Simulation summary

Compound & Space group & Method & Result \\
\hline
SrPdCu2Si & Imm2 & r²SCAN & field gradient Vzz (Sr) -2.26 ×10²¹ V/m²; field gradient's asymmetry (Sr) 0.48; quadrupole coupling size (Sr) 16.6 MHz; highest NQR line (Sr) 2.72 MHz; field gradient Vzz (Pd) 9.49 ×10²¹ V/m²; field gradient's asymmetry (Pd) 0.25 \\
Sr2ZnInN & P21/m & r²SCAN+rVV10 & field gradient Vzz (Zn) -14.0 ×10²¹ V/m²; field gradient's asymmetry (Zn) 0.45; quadrupole coupling size (Zn) 41.3 MHz; highest NQR line (Zn) 11.9 MHz; field gradient Vzz (In) -20.0 ×10²¹ V/m²; field gradient's asymmetry (In) 0.20 \\
YMg2Ni9 & R-3m & r²SCAN & bulk modulus 148 GPa \\
Tl2PuO2Cl4 & C2/m & r²SCAN+U & magnetisation 0.099 T \\
Ba3Cr2O6 & R-3c & r²SCAN+U & nearest neighbours (Cr–O) 2.01 Å; nearest neighbours (Ba–O) 2.65 Å \\
CaCu2Al2 & I4/mmm & r²SCAN & mean Bader charge (Ca) 1.41 e; mean Bader charge (Cu) -1.43 e; mean Bader charge (Al) 0.72 e \\
BaBS3 & P1 & r²SCAN+rVV10 & volume 25 Å³/atom \\
RhPt2Ge3 & R-3c & r²SCAN & mean Bader charge (Rh) -0.39 e; mean Bader charge (Pt) -0.68 e; mean Bader charge (Ge) 0.58 e \\